Computed values

At the PBEsol level, Si: silicon with 1 As and 3 Si added, in charge state +2, structure 10bf9e shows an energy from the start of -0.45 eV.